With r²SCAN+rVV10, we obtain for In31TcTe16Se32 in Cm a ρ_calc of 5.06 g/cm^3, an energy above the convex hull of competing phases of 42 meV atom⁻¹ and an E_coh of 3.23 eV per atom.
With r²SCANh, we obtain for TlMg16Ga7P8N32 in Cm a computed band gap with SOC of 3.42 eV, a ρ_calc of 4.17 g/cm^3 and an energy above the convex hull of competing phases of 65 meV atom⁻¹.
Calculations on Zr3ZnN in Cmcm with r²SCAN yield a bulk elastic modulus of 141 GPa.
With r²SCAN+rVV10, we obtain for ordered K0.5Na0.5W0.875Mo0.125O3 in P4mm (remark: 50% if the elements aren't told apart) a proportion of the equilibrium particle surface occupied by the dominant facet type of 27 %.
Calculations on the (001) RbCu4Se3 surface in P4/mmm with r²SCAN yield a surface energy γ of 0.33 J/m².
With r²SCAN+rVV10, with faces that a learned potential relaxed and DFT didn't, we obtain for Pd5S2 in C2/c a nanoparticle formation energy ΔEf at a size of 5 nm, using slab models relaxed only with a machine-learned interatomic potential of -0.117 eV per atom.
Calculations on LaAsTe in Pnma with r²SCAN yield a modulus of elasticity in shear of 37 GPa and an elastic modulus of 92 GPa.
Calculations on BaGa2As2 in P2/m with r²SCAN+rVV10 yield a magnetization M of 0.00 μ_B/atom.
Calculations on SrIn2As2 in P63/mmc with a search for surface states (r²SCAN+rVV10, from the crystal's gap and with no slab) (remark: with no slab calculated) yield a computed surface Eg with a semi-local functional of 0.00 eV.
With HSE06+D3, we obtain for Ga2Te3 (digallium tritelluride) in Cc a computed band gap of 1.30 eV. When Ga2Te3 (F-43m) is measured, the band gap is 1.1 eV (298 K).
Calculations on ordered MgTe0.25Se0.75 in R-3m with r²SCAN+rVV10 yield a formation energy from the elements of -1.33 eV per atom.
Calculations on Zr2Fe3Al in P63/mmc (ion: Fe, by: vacancy, directions: 1) with a learned potential (on structures that it relaxed and DFT didn't) yield a Fe vacancy migration barrier along the lowest-energy path (machine-learning potential) of 1.35 eV.
Calculations on the (10-10) Nb4Re surface in R-3m with r²SCAN yield a WF of 3.76 eV.
Calculations on Ca7Ta12SiO38 in R3 with r²SCAN yield a magnetization M of 0.00 μ_B/atom.
With r²SCAN, we obtain for Y4Pt3 in R-3 a modulus of elasticity in shear of 23 GPa and an elastic modulus of 64 GPa.
With HSEsol, we obtain for chalcopyrite ZnGeSb2 in I-42d a V/N of 27.7 Å^3/atom.